Relaxed structures from a DFT study of these cases:
- N on Si's site with added H near the interface of Si4O5N2 on Si(001)
- N on Si's site near the interface of Si4O5N2 on Si(001)

They can include metastable forms and reference structures, such as a clean host or a free molecule. Learned potentials proposed many of the starting structures, and made any amorphous part.

A periodic cell (H6N23O54Si153, charge +1), relaxed in r2SCAN:
236
Lattice="11.5491 0 0 0 11.5491 0 -0.5436 -0.5228 28.8671" pbc="T T T"
O 10.914 7.309 0.147
O 0.395 11.337 0.306
O 3.308 11.313 0.334
Si 10.299 11.422 0.486
Si 2.201 3.558 0.618
Si 9.302 3.858 0.578
O 5.169 6.026 0.596
Si 4.953 11.251 0.622
Si 4.583 7.534 0.652
Si 5.209 3.292 0.806
Si 9.469 7.444 0.984
Si 2.279 7.585 1.009
Si 1.846 11.341 1.119
Si 9.559 1.79 1.809
O 5.551 8.07 1.85
Si 5.475 5.233 2.039
Si 1.79 5.519 2.011
Si 9.544 9.575 1.954
Si 5.486 1.464 2.124
Si 1.834 1.829 2.216
Si 9.365 5.526 2.238
Si 5.53 9.661 2.296
Si 1.818 9.412 2.386
Si 7.581 1.712 3.26
Si 11.352 1.849 3.404
Si 11.4 5.544 3.421
Si 7.383 5.598 3.429
Si 7.613 9.641 3.398
Si 3.644 5.543 3.5
Si 11.329 9.441 3.511
Si 3.694 1.714 3.617
Si 3.686 9.553 3.752
Si 7.491 3.636 4.738
Si 7.489 7.599 4.718
Si 7.577 -0.073 4.824
Si 11.348 7.48 4.813
Si 11.357 11.436 4.784
Si 3.691 3.671 4.914
Si 11.371 3.689 4.858
Si 3.693 7.494 4.881
Si 3.639 11.444 5.057
Si 9.4 7.499 6.14
Si 5.637 3.648 6.218
Si 1.738 3.66 6.235
Si 9.408 3.676 6.165
Si 1.728 7.506 6.189
Si 5.633 7.527 6.198
Si 5.655 11.409 6.236
Si 9.469 11.418 6.197
Si 1.661 11.415 6.256
Si 9.438 9.445 7.507
Si 1.702 9.452 7.534
Si 1.714 1.765 7.621
Si 5.624 1.758 7.617
Si 9.441 1.772 7.575
Si 1.733 5.6 7.583
Si 5.637 5.594 7.568
Si 9.405 5.595 7.553
Si 5.61 9.458 7.56
Si 3.668 1.722 8.931
Si 3.683 5.597 8.926
Si 11.343 5.596 8.932
Si 7.538 9.434 8.91
Si 11.348 9.446 8.898
Si 3.638 9.462 8.872
Si 7.539 1.723 8.973
Si 11.347 1.742 8.959
Si 7.522 5.573 8.972
Si 7.518 3.641 10.339
Si 3.671 3.651 10.286
Si 11.352 3.661 10.302
Si 7.521 7.527 10.293
Si -0.184 7.551 10.274
Si 3.647 7.564 10.26
Si -0.188 11.349 10.302
Si 7.528 11.33 10.316
Si 3.656 11.351 10.286
Si 1.738 3.587 11.641
Si 9.459 7.55 11.637
Si 5.567 7.602 11.616
Si 5.573 11.308 11.648
Si 5.567 3.596 11.675
Si 9.457 3.599 11.684
Si 1.732 7.529 11.658
Si 1.748 11.334 11.665
Si 9.454 11.317 11.685
Si 5.525 5.641 12.866
Si 9.511 5.598 12.914
Si 5.54 1.638 13.044
Si 1.731 5.544 12.951
Si 1.735 1.689 13.067
Si 9.439 1.667 13.071
Si 1.789 9.446 13.07
Si 9.443 9.421 13.092
Si 5.612 9.461 13.119
Si 7.51 5.758 14.056
Si -0.171 5.382 14.335
Si 3.647 5.518 14.281
Si 7.471 1.675 14.39
Si -0.153 9.337 14.409
Si -0.184 1.591 14.455
Si 3.643 1.621 14.469
Si 3.698 9.395 14.503
Si 7.547 9.595 14.525
Si 7.308 3.827 15.268
Si 0.246 7.344 15.632
Si 7.528 7.526 15.604
Si 3.659 3.644 15.703
Si -0.299 3.506 15.816
Si 3.412 7.388 15.783
Si 3.591 -0.275 15.949
Si -0.192 11.205 15.855
Si 7.586 -0.035 16.073
N 1.806 7.039 16.186
Si 9.049 3.842 16.733
Si 5.61 4.412 16.796
Si 9.606 7.077 16.775
Si 1.751 3.229 16.996
Si 5.66 6.78 16.961
H 1.78 1.723 17.075
Si 5.533 -0.044 17.328
Si 1.598 10.743 17.298
N 9.261 5.429 17.359
Si 9.657 -0.052 17.487
O 8.299 2.759 17.769
O 1.383 9.141 17.89
O 6.05 3.963 18.343
O 5.378 10.134 18.263
N 5.633 1.37 18.418
N 9.802 7.616 18.436
O 10.241 1.123 18.516
O 2.011 3.751 18.528
O 6.234 6.953 18.494
O 9.449 10.224 18.467
Si 6.898 2.6 18.602
Si 9.628 5.97 18.924
O 11.021 5.316 19.408
Si 9.374 8.935 19.441
Si 1.82 0.066 19.47
Si 1.707 8.704 19.469
O 3.35 8.747 19.515
N 3.553 -0.026 19.622
Si 4.397 9.989 19.575
Si 4.542 1.38 19.803
Si 7.081 7.066 19.883
Si 10.847 1.395 20.023
N 1.029 1.608 19.951
Si 1.945 3.145 20.041
N 7.771 8.661 20.005
O 7.414 2.324 20.096
N 8.423 5.917 20.102
O 1.166 7.256 20.119
N 1.202 10.167 20.281
N 3.49 2.593 20.594
Si 0.415 5.818 20.63
O 7.536 -0.288 20.802
O 10.343 9.116 20.779
O 5.377 9.718 20.834
O 10.556 0.101 20.937
O 10.134 2.591 20.857
O 1.389 4.486 20.889
H 6.087 6.853 20.933
Si 6.99 9.758 21.062
Si 7.055 1.207 21.238
N 5.373 1.209 21.35
Si -0.171 10.301 21.275
Si 9.031 5.698 21.702
N 10.785 5.996 21.939
H 2.895 0.585 22.093
Si 3.889 1.663 22.09
O 8.682 4.214 22.242
Si 9.275 2.714 22.254
O 8.012 1.698 22.443
O 8.105 6.745 22.52
O 7.314 9.304 22.596
O 0.361 10.486 22.8
Si 7.236 7.849 23.307
O 5.65 7.456 23.36
O 10.215 2.43 23.531
O 3.971 2.078 23.664
H 1.363 4.88 23.659
Si 10.994 6.236 23.655
O 10.829 7.813 24.037
Si 0.982 10.959 24.244
H 7.083 4.423 24.288
N 0.872 5.512 24.278
O 3.235 8.118 24.34
O 2.511 -0.03 24.363
O 9.679 5.602 24.397
Si 4.715 7.531 24.68
O 0.094 0.637 24.797
Si 3.588 1.06 24.92
N 7.853 7.774 24.904
Si 10.463 1.717 24.961
N 7.135 4.973 25.135
N 0.893 9.525 25.166
O 4.616 6.037 25.348
Si 8.412 6.11 25.28
Si 10.916 8.794 25.332
O 4.91 0.274 25.428
O 9.798 9.955 25.419
O 9.17 0.953 25.573
Si 2.21 8.533 25.553
N 5.392 8.623 25.825
Si 1.359 5.58 25.94
O 10.876 2.875 25.993
Si 7.074 8.843 26.028
N 7.274 10.564 26.023
O 3.038 1.97 26.138
Si 5.755 5.158 26.135
O 1.825 7.103 26.218
Si 8.897 11.046 26.226
O 2.49 4.496 26.366
Si 5.935 -0.074 26.654
O 10.876 7.942 26.702
O 2.981 9.398 26.668
N 5.115 3.689 26.774
N 8.887 6.159 26.913
Si 3.415 3.316 26.993
N 0.024 5.292 26.996
Si 4.473 9.104 27.177
O 6.492 1.306 27.299
Si -0.4 3.667 27.358
O 6.306 6.038 27.396
Si 10.468 6.537 27.405
O 7.478 8.385 27.542
O 9.235 -0.503 27.822
Si 6.098 2.77 27.906
Si 7.642 6.794 27.919
N 5.116 10.542 27.891
O 0.743 2.847 28.15
O 4.393 7.892 28.228
O 7.471 3.444 28.439
O 9.951 3.68 28.419
H 1.212 7.323 28.527
N 3.204 3.008 28.715

A periodic cell (H6N23O54Si153, charge +1), relaxed in r2SCAN:
236
Lattice="11.5491 0 0 0 11.5491 0 -0.5436 -0.5228 28.8671" pbc="T T T"
O 10.916 7.282 0.123
O 0.417 11.349 0.314
O 3.319 11.322 0.338
Si 10.321 11.408 0.505
Si 9.305 3.835 0.553
O 5.163 6.026 0.6
Si 4.962 11.251 0.631
Si 2.197 3.568 0.671
Si 4.587 7.537 0.659
Si 5.185 3.284 0.824
Si 9.484 7.441 0.981
Si 2.291 7.592 1.032
Si 1.865 11.353 1.137
Si 9.584 1.786 1.811
O 5.57 8.072 1.846
Si 5.488 5.231 2.04
Si 1.818 5.53 2.046
Si 9.582 9.566 1.962
Si 5.502 1.461 2.138
Si 9.406 5.511 2.215
Si 1.864 1.829 2.253
Si 5.561 9.663 2.292
Si 1.852 9.428 2.403
Si 7.606 1.719 3.266
Si 11.374 1.855 3.421
Si 7.417 5.595 3.411
Si 11.422 5.554 3.435
Si 7.646 9.644 3.39
Si 3.68 5.559 3.526
Si 11.366 9.449 3.524
Si 3.728 1.722 3.653
Si 3.728 9.573 3.765
Si 7.525 3.648 4.741
Si 7.53 7.6 4.703
Si 7.618 -0.074 4.82
Si 11.385 7.492 4.819
Si 11.396 11.444 4.794
Si 3.736 3.685 4.941
Si 11.402 3.699 4.871
Si 3.737 7.514 4.892
Si 3.692 11.453 5.091
Si 9.437 7.523 6.137
Si 5.688 3.672 6.246
Si 9.438 3.696 6.176
Si 1.767 7.53 6.194
Si 5.685 7.553 6.2
Si 9.508 11.431 6.199
Si 1.702 -0.115 6.272
Si 1.773 3.68 6.251
Si 5.723 11.43 6.262
Si 1.746 9.467 7.547
Si 9.485 9.462 7.513
Si 1.757 1.782 7.636
Si 5.707 1.776 7.647
Si 9.483 1.781 7.574
Si 1.779 5.628 7.59
Si 5.701 5.632 7.582
Si 9.453 5.629 7.551
Si 5.678 9.47 7.581
Si 3.732 1.74 8.928
Si -0.163 5.638 8.935
Si 3.737 5.635 8.925
Si -0.157 9.471 8.912
Si 3.693 9.484 8.876
Si 7.608 9.468 8.944
Si 7.627 1.776 9.028
Si 11.376 1.775 8.965
Si 7.591 5.644 8.99
Si -0.172 -0.17 10.308
Si 3.685 -0.185 10.29
Si -0.154 3.699 10.291
Si 3.766 3.67 10.25
Si -0.139 7.583 10.299
Si 3.703 7.594 10.273
Si 7.663 3.734 10.364
Si 7.619 7.578 10.354
Si 7.579 11.356 10.359
Si 1.814 3.597 11.557
Si 5.688 3.662 11.624
Si 5.63 7.641 11.626
Si 1.758 -0.198 11.663
Si 9.503 -0.166 11.742
Si 1.784 7.553 11.671
Si 9.558 7.627 11.744
Si 5.592 11.322 11.662
Si 9.586 3.797 11.786
Si 5.744 5.666 12.839
Si 1.917 5.502 12.854
Si 1.769 1.735 13.013
Si 5.633 1.702 12.97
Si 9.463 1.8 13.044
Si 1.745 9.472 13.094
Si 9.832 5.776 13.162
Si 5.596 9.472 13.153
Si 9.496 9.506 13.208
Si 7.686 5.826 14.103
Si 3.834 5.497 14.176
Si 3.723 1.693 14.334
Si 7.508 1.724 14.381
Si -0.168 1.807 14.383
Si 3.618 9.359 14.512
Si 0.426 5.608 14.632
Si -0.106 9.52 14.595
Si 7.53 9.616 14.558
Si 7.338 3.867 15.255
Si 3.208 7.222 15.597
Si 3.735 3.644 15.654
N 1.385 6.775 15.678
Si 7.459 7.565 15.67
Si 3.714 -0.169 15.779
Si -0.243 -0.052 15.824
Si -0.265 3.637 15.857
Si 7.59 -0.006 16.069
Si 0.244 7.896 16.357
Si 9.023 3.86 16.756
Si 5.628 4.42 16.789
Si 9.513 7.11 16.823
Si 1.729 0.124 16.995
H 1.865 1.736 16.988
Si 1.788 3.387 16.954
Si 5.535 6.772 16.968
Si 5.536 -0.027 17.296
N 9.195 5.444 17.378
Si 9.614 -0.031 17.518
O 8.285 2.765 17.798
O 0.941 8.419 17.782
O 5.286 10.116 18.157
O 6.028 3.943 18.338
N 5.595 1.344 18.43
O 9.427 10.187 18.438
O 2.063 3.663 18.524
O 6.131 6.915 18.505
N 9.706 7.589 18.507
O 10.162 1.102 18.596
Si 6.871 2.581 18.614
Si 9.551 5.944 18.952
O 3.156 8.74 19.222
Si 1.519 8.523 19.32
Si 1.765 0.022 19.356
O 10.951 5.268 19.406
Si 4.274 9.918 19.437
Si 9.287 8.924 19.459
N 3.478 -0.085 19.587
Si 4.492 1.311 19.808
N 0.98 1.547 19.933
Si 7.004 7.018 19.881
Si 1.908 3.067 20.05
N 7.68 8.624 19.989
N 1.023 10.094 19.961
Si 10.799 1.363 20.083
O 7.365 2.278 20.111
N 8.335 5.856 20.115
O 1.117 7.156 20.201
N 3.446 2.525 20.603
Si 0.331 5.728 20.657
O 5.236 9.599 20.705
O 7.423 -0.358 20.763
O 10.263 9.089 20.795
O 10.098 2.562 20.915
O 1.312 4.39 20.872
H 6.019 6.814 20.942
O 10.541 0.067 21.006
Si 6.844 9.695 21.02
Si 6.997 1.143 21.236
Si -0.182 10.24 21.19
N 5.315 1.131 21.353
Si 8.94 5.643 21.718
N 10.702 5.911 21.947
H 2.845 0.525 22.096
Si 3.84 1.602 22.101
Si 9.195 2.679 22.287
O 8.561 4.163 22.253
O 7.967 1.612 22.439
O 8.047 6.729 22.515
O 7.147 9.262 22.562
O 0.555 10.357 22.637
Si 7.157 7.816 23.304
O 5.588 7.376 23.374
O 10.117 2.46 23.581
O 3.924 2.042 23.663
H 1.255 4.782 23.671
Si 10.935 6.193 23.656
O 10.777 7.778 24.009
Si 1.001 10.883 24.143
H 7.027 4.407 24.308
N 0.828 5.483 24.262
O 3.202 8.092 24.339
O 2.504 -0.073 24.373
O 9.616 5.571 24.395
O 0.03 0.549 24.562
Si 4.673 7.503 24.703
Si 3.567 1.03 24.935
Si 10.48 1.663 24.939
N 7.804 7.767 24.89
N 7.081 4.969 25.146
N 0.862 9.485 25.111
Si 8.36 6.101 25.285
Si 10.885 8.758 25.307
O 4.908 0.268 25.423
O 4.564 6.027 25.402
O 9.772 9.919 25.414
Si 2.174 8.499 25.548
O 9.213 0.924 25.625
N 5.357 8.624 25.817
Si 1.326 5.541 25.927
O 11.049 2.758 25.969
Si 7.04 8.838 26.025
N 7.265 10.559 26.026
O 3.018 1.937 26.154
Si 5.716 5.146 26.169
O 1.792 7.065 26.204
Si 8.896 11.012 26.25
O 2.45 4.451 26.355
Si 5.927 -0.076 26.658
O 10.868 7.897 26.668
O 2.936 9.37 26.666
N 5.084 3.671 26.791
N 8.854 6.158 26.907
Si 3.387 3.291 27.009
N -0.014 5.242 26.971
Si 4.438 9.106 27.175
O 6.486 1.304 27.303
Si -0.398 3.605 27.336
O 6.287 6.029 27.418
Si 10.446 6.5 27.386
O 7.448 8.378 27.536
O 9.24 10.987 27.84
Si 6.066 2.755 27.93
Si 7.623 6.793 27.931
N 5.093 10.542 27.881
O 0.698 2.846 28.238
O 4.38 7.894 28.228
O 9.852 3.578 28.262
O 7.409 3.449 28.505
H 1.209 7.311 28.55
N 3.18 3.002 28.729

A periodic cell (H6N23O54Si153, charge +1), relaxed in r2SCAN:
236
Lattice="11.5491 0 0 0 11.5491 0 -0.5436 -0.5228 28.8671" pbc="T T T"
O 10.925 7.287 0.132
O 3.312 11.325 0.327
O 0.408 11.353 0.307
Si 9.313 3.838 0.549
Si 10.313 11.415 0.501
O 5.162 6.029 0.595
Si 4.954 11.252 0.625
Si 2.204 3.567 0.661
Si 4.582 7.539 0.655
Si 5.197 3.287 0.822
Si 9.486 7.443 0.982
Si 2.281 7.595 1.019
Si 1.857 11.356 1.127
Si 9.57 1.79 1.808
O 5.554 8.075 1.85
Si 5.481 5.237 2.037
Si 1.803 5.533 2.03
Si 9.564 9.573 1.956
Si 5.489 1.461 2.136
Si 1.848 1.832 2.242
Si 9.396 5.513 2.213
Si 5.54 9.667 2.292
Si 1.828 9.429 2.389
Si 7.589 1.724 3.263
Si 11.357 1.861 3.417
Si 7.405 5.604 3.408
Si 11.409 5.56 3.43
Si 7.626 9.653 3.389
Si 3.66 5.563 3.512
Si 11.343 9.459 3.521
Si 3.705 1.726 3.642
Si 3.698 9.575 3.753
Si 7.5 3.654 4.735
Si 7.503 7.609 4.701
Si 7.586 -0.064 4.821
Si 11.356 7.5 4.816
Si 11.36 11.453 4.797
Si 3.703 3.69 4.926
Si 11.377 3.706 4.867
Si 3.702 7.516 4.88
Si 3.649 11.455 5.073
Si 9.406 7.534 6.138
Si 9.469 -0.1 6.211
Si 1.744 3.688 6.245
Si 5.651 3.679 6.226
Si 9.41 3.706 6.173
Si 1.735 7.537 6.19
Si 5.646 7.557 6.188
Si 5.67 11.434 6.244
Si 1.667 -0.105 6.269
Si 1.703 9.476 7.542
Si 9.436 9.474 7.518
Si 1.718 1.793 7.632
Si 5.64 1.782 7.62
Si 9.437 1.804 7.591
Si 1.74 5.635 7.586
Si 5.65 5.633 7.565
Si 9.411 5.637 7.551
Si 5.621 9.478 7.562
Si 3.683 1.767 8.933
Si 3.694 5.643 8.923
Si 11.346 5.644 8.932
Si 3.645 9.495 8.873
Si 7.536 9.476 8.93
Si 11.348 9.485 8.91
Si 7.537 1.786 9.004
Si 11.347 1.792 8.972
Si 7.529 5.643 8.972
Si 3.656 -0.165 10.279
Si 7.52 -0.176 10.334
Si 11.353 -0.157 10.311
Si 3.688 3.694 10.275
Si 7.524 3.732 10.347
Si 11.352 3.715 10.306
Si -0.188 7.593 10.289
Si 3.651 7.602 10.267
Si 7.522 7.577 10.329
Si 1.756 3.663 11.623
Si 5.554 7.661 11.65
Si 1.749 -0.167 11.663
Si 5.556 -0.183 11.663
Si 9.446 -0.172 11.703
Si 5.575 3.731 11.685
Si 9.455 3.71 11.693
Si 1.735 7.571 11.666
Si 9.465 7.61 11.674
Si 5.581 1.746 12.985
Si 1.729 1.757 13.03
Si 9.406 1.763 13.04
Si 1.733 5.58 12.954
Si 5.483 5.737 12.957
Si 9.516 5.675 12.983
Si 1.782 9.488 13.073
Si 5.59 9.519 13.149
Si 9.444 9.485 13.128
Si 7.495 5.828 14.109
Si -0.218 1.69 14.388
Si 7.462 1.737 14.394
Si 3.685 1.791 14.36
Si -0.114 5.512 14.396
Si 3.562 5.704 14.408
Si -0.132 9.4 14.441
Si 3.657 9.461 14.549
Si 7.533 9.625 14.547
Si 7.276 3.878 15.291
Si 3.656 3.732 15.713
Si 0.13 7.431 15.733
Si 7.492 7.581 15.678
Si -0.223 -0.223 15.802
Si 3.742 -0.072 15.796
Si 11.186 3.556 15.805
Si 3.389 7.529 15.976
Si 7.611 -0.004 16.068
N 1.685 7.437 16.71
Si 8.998 3.866 16.756
Si 5.59 4.465 16.839
Si 9.559 7.115 16.813
Si 1.736 0.087 16.989
H 1.708 1.721 16.954
Si 1.701 3.38 16.955
Si 5.619 6.84 17.02
Si 5.574 -0.021 17.312
N 9.239 5.445 17.376
Si 9.659 -0.065 17.5
O 8.277 2.774 17.809
O 1.388 8.474 17.758
O 5.347 10.115 18.175
N 5.63 1.349 18.445
O 6.014 3.962 18.374
O 1.988 3.621 18.53
N 9.822 7.587 18.478
O 9.481 10.185 18.458
O 10.218 1.093 18.552
Si 6.875 2.606 18.637
O 6.196 6.963 18.554
Si 9.63 5.946 18.941
Si 1.831 -0.034 19.348
O 11.013 5.251 19.416
Si 1.747 8.438 19.392
O 3.376 8.647 19.437
Si 9.39 8.903 19.452
Si 4.401 9.913 19.506
N 3.54 -0.119 19.599
Si 4.531 1.296 19.817
N 1.028 1.478 19.941
Si 7.089 7.047 19.914
N 1.135 10.004 19.944
N 7.787 8.64 20.007
Si 10.844 1.305 20.055
O 7.378 2.319 20.134
Si 1.923 3.013 20.056
N 8.416 5.884 20.113
O 1.245 7.078 20.215
N 3.476 2.502 20.596
Si 0.398 5.684 20.673
O 7.533 -0.315 20.785
O 10.369 9.017 20.789
O 5.383 9.664 20.763
O 10.607 -0.019 20.938
O 10.137 2.489 20.903
O 1.34 4.325 20.904
H 6.109 6.845 20.978
Si 6.989 9.729 21.05
Si -0.087 10.177 21.165
Si 7.039 1.168 21.251
N 5.356 1.124 21.362
Si 9.009 5.65 21.714
N 10.766 5.907 21.954
H 2.892 0.505 22.101
Si 3.876 1.589 22.103
O 8.638 4.161 22.222
Si 9.248 2.671 22.276
O 7.996 1.641 22.463
O 8.107 6.719 22.527
O 7.286 9.276 22.585
O 0.63 10.347 22.617
Si 7.227 7.822 23.31
O 5.645 7.42 23.363
O 10.175 2.459 23.568
O 3.951 2.042 23.662
H 1.277 4.759 23.691
Si 10.976 6.188 23.664
O 10.808 7.772 24.015
Si 1.038 10.875 24.134
H 7.07 4.389 24.31
N 0.866 5.479 24.271
O 3.237 8.09 24.329
O 2.535 -0.075 24.374
O 9.656 5.562 24.402
O 0.056 0.535 24.548
Si 4.715 7.51 24.687
Si 3.594 1.032 24.936
Si 10.512 1.656 24.928
N 7.845 7.757 24.904
N 7.118 4.956 25.145
N 0.89 9.479 25.104
Si 8.396 6.089 25.289
Si 10.913 8.755 25.312
O 4.934 0.27 25.424
O 4.607 6.024 25.367
O 9.799 9.916 25.419
Si 2.206 8.496 25.537
O 9.237 0.92 25.601
N 5.387 8.619 25.819
Si 1.353 5.542 25.936
O -0.484 2.754 25.965
Si 7.07 8.834 26.029
N 7.286 10.556 26.023
O 3.038 1.938 26.151
Si 5.744 5.141 26.155
O 1.82 7.067 26.203
Si 8.916 11.015 26.241
O 2.478 4.456 26.359
Si 5.948 -0.08 26.661
O 10.892 7.894 26.674
O 2.964 9.373 26.652
N 5.104 3.671 26.785
N 8.879 6.147 26.914
Si 3.408 3.291 27.009
N 0.009 5.241 26.978
Si 4.461 9.102 27.172
O 6.505 1.3 27.308
Si -0.381 3.602 27.332
O 6.304 6.03 27.405
Si 10.468 6.5 27.396
O 7.473 8.376 27.54
O 9.243 11.006 27.833
Si 6.083 2.755 27.927
Si 7.641 6.787 27.929
N 5.107 10.539 27.882
O 0.721 2.835 28.218
O 4.39 7.891 28.224
O 9.877 3.574 28.272
O 7.427 3.457 28.488
H 1.214 7.315 28.531
N 3.193 3.003 28.728

A periodic cell (H6N23O54Si153, charge +1), relaxed in r2SCAN:
236
Lattice="11.5491 0 0 0 11.5491 0 -0.5436 -0.5228 28.8671" pbc="T T T"
O 10.923 7.287 0.12
O 3.312 11.332 0.335
O 0.412 11.363 0.317
Si 9.314 3.838 0.541
Si 10.316 11.418 0.51
O 5.154 6.037 0.601
Si 4.956 11.257 0.625
Si 2.198 3.578 0.674
Si 4.583 7.551 0.658
Si 5.185 3.29 0.827
Si 9.49 7.451 0.977
Si 2.284 7.611 1.031
Si 1.86 11.367 1.138
Si 9.577 1.798 1.815
O 5.561 8.084 1.851
Si 5.482 5.243 2.038
Si 1.813 5.547 2.044
Si 9.574 9.578 1.966
Si 5.492 1.467 2.142
Si 9.409 5.52 2.206
Si 1.854 1.842 2.258
Si 5.549 9.676 2.293
Si 1.835 9.444 2.407
Si 7.595 1.736 3.269
Si 11.362 1.874 3.429
Si 7.416 5.61 3.404
Si 11.416 5.576 3.437
Si 7.633 9.661 3.395
Si 3.673 5.574 3.525
Si 11.349 9.475 3.538
Si 3.716 1.736 3.655
Si 3.712 9.588 3.764
Si 7.513 3.667 4.744
Si 7.514 7.615 4.704
Si 7.593 -0.053 4.828
Si 11.364 -0.078 4.819
Si 11.366 7.513 4.828
Si 3.721 3.701 4.941
Si 11.389 3.723 4.876
Si 3.717 7.529 4.891
Si 3.663 -0.082 5.089
Si 9.414 7.55 6.148
Si 9.466 -0.08 6.23
Si 5.671 3.693 6.245
Si 9.424 3.728 6.183
Si 1.749 7.553 6.199
Si 5.663 7.569 6.199
Si 1.68 -0.088 6.283
Si 5.686 -0.099 6.262
Si 1.76 3.705 6.255
Si 9.445 9.489 7.532
Si 1.738 1.813 7.646
Si 5.664 1.797 7.646
Si 9.443 1.833 7.608
Si 1.757 5.653 7.597
Si 5.668 5.65 7.583
Si 9.423 5.658 7.566
Si 1.718 9.492 7.553
Si 5.642 9.49 7.577
Si 3.711 5.664 8.938
Si 11.362 5.663 8.942
Si 3.663 9.513 8.883
Si 11.362 9.499 8.917
Si 3.705 1.793 8.955
Si 7.557 1.832 9.047
Si 11.36 1.798 8.974
Si 7.547 5.671 8.997
Si 7.552 9.494 8.956
Si 7.592 -0.15 10.349
Si -0.157 -0.148 10.321
Si 3.691 -0.148 10.289
Si 3.694 3.724 10.302
Si 11.342 3.721 10.296
Si -0.17 7.612 10.3
Si 3.671 7.624 10.281
Si 7.512 3.791 10.41
Si 7.549 7.596 10.368
Si 5.619 -0.105 11.637
Si 1.737 3.653 11.609
Si 1.788 -0.171 11.68
Si 9.517 -0.19 11.745
Si 9.472 3.729 11.718
Si 1.755 7.586 11.676
Si 9.501 7.615 11.711
Si 5.565 7.708 11.681
Si 5.54 3.833 11.768
Si 1.587 5.569 12.905
Si 1.731 1.762 13.03
Si 5.608 1.803 12.99
Si 9.436 1.767 13.043
Si 9.532 5.684 13.023
Si 5.373 5.866 13.097
Si 1.838 9.488 13.105
Si 5.736 9.61 13.107
Si 9.585 9.459 13.2
Si 7.486 5.86 14.115
Si 3.697 1.851 14.335
Si -0.203 1.684 14.4
Si 7.494 1.748 14.395
Si -0.128 5.611 14.508
Si 3.806 9.631 14.456
Si 3.207 5.701 14.558
Si 0.015 9.302 14.585
Si 7.64 9.639 14.561
Si 7.321 3.888 15.284
Si 3.653 3.738 15.744
N 2.49 6.87 15.72
Si 7.737 7.592 15.68
Si -0.206 -0.239 15.803
Si 3.772 0.023 15.78
Si 11.204 3.563 15.79
Si 3.9 7.807 15.946
Si 7.645 0.01 16.071
Si 0.577 7.468 16.078
Si 9.033 3.879 16.767
Si 5.629 4.468 16.812
Si 9.806 7.137 16.844
Si 1.749 0.113 16.959
H 1.703 1.728 16.971
Si 1.699 3.376 16.969
Si 5.9 6.83 16.959
Si 5.591 0.004 17.29
N 9.292 5.461 17.363
Si 9.671 -0.09 17.514
O 1.154 8.086 17.63
O 8.282 2.805 17.826
O 5.309 10.114 18.091
N 5.627 1.344 18.448
O 6.002 3.96 18.357
O 1.974 3.627 18.542
N 9.844 7.568 18.545
O 9.466 10.161 18.469
O 10.201 1.075 18.564
Si 6.872 2.611 18.639
O 6.217 6.939 18.553
Si 9.613 5.923 18.951
O 3.237 8.676 19.139
Si 1.592 8.378 19.187
Si 1.802 -0.055 19.309
O 10.98 5.191 19.428
Si 4.324 9.877 19.392
Si 9.377 8.887 19.482
N 3.513 -0.139 19.572
Si 4.511 1.269 19.812
N 1.061 9.974 19.838
N 1.016 1.463 19.924
Si 7.089 7.014 19.926
N 7.768 8.611 20.011
Si 10.835 1.291 20.064
O 7.357 2.306 20.14
Si 1.908 3.002 20.059
N 8.392 5.839 20.115
O 1.192 7.066 20.164
N 3.461 2.483 20.59
O 5.304 9.566 20.646
Si 0.376 5.67 20.657
O 7.455 -0.354 20.751
O 10.338 9.017 20.829
O 10.125 2.474 20.909
O 1.329 4.315 20.911
O 10.607 -0.029 20.954
H 6.086 6.811 20.968
Si 6.902 9.689 21.006
Si -0.084 10.159 21.139
Si 7.012 1.138 21.241
N 5.33 1.094 21.361
Si 8.991 5.623 21.718
N 10.747 5.892 21.95
H 2.863 0.497 22.098
Si 3.854 1.575 22.099
O 8.613 4.136 22.233
Si 9.227 2.645 22.277
O 7.987 1.593 22.446
O 8.084 6.707 22.515
O 7.172 9.251 22.553
O 0.683 10.329 22.571
Si 7.186 7.802 23.293
O 5.615 7.364 23.369
O 10.146 2.447 23.576
O 3.935 2.035 23.656
H 1.29 4.789 23.671
Si 10.96 6.184 23.655
O 10.787 7.769 24.003
Si 1.044 10.859 24.102
H 7.047 4.393 24.315
N 0.851 5.478 24.268
O 3.222 8.078 24.331
O 2.534 -0.085 24.377
O 9.639 5.56 24.395
O 0.045 0.512 24.5
Si 4.696 7.495 24.696
Si 3.587 1.028 24.934
Si 10.519 1.638 24.922
N 7.824 7.76 24.883
N 7.1 4.961 25.149
N 0.882 9.47 25.083
Si 8.38 6.094 25.28
Si 10.904 8.75 25.3
O 4.933 0.276 25.422
O 4.585 6.02 25.398
O 9.789 9.907 25.424
Si 2.192 8.488 25.537
O 9.252 0.911 25.62
N 5.373 8.622 25.811
Si 1.341 5.536 25.931
O -0.447 2.726 25.956
Si 7.057 8.837 26.014
N 7.281 10.56 26.022
O 3.034 1.933 26.153
Si 5.733 5.141 26.169
O 1.812 7.059 26.208
Si 8.914 11.007 26.25
O 2.463 4.447 26.359
Si 5.945 -0.075 26.66
O 10.894 7.887 26.662
O 2.949 9.367 26.652
N 5.096 3.668 26.793
N 8.868 6.157 26.905
Si 3.398 3.287 27.011
N -0.006 5.231 26.967
Si 4.45 9.106 27.166
O 6.503 1.302 27.314
Si -0.388 3.588 27.32
O 6.299 6.027 27.418
Si 10.46 6.496 27.384
O 7.462 8.379 27.527
O 9.239 10.991 27.844
Si 6.072 2.754 27.936
Si 7.635 6.795 27.925
N 5.097 10.545 27.877
O 0.696 2.845 28.247
O 9.843 3.547 28.222
O 4.389 7.899 28.225
O 7.405 3.462 28.517
H 1.208 7.329 28.547
N 3.181 3.005 28.731
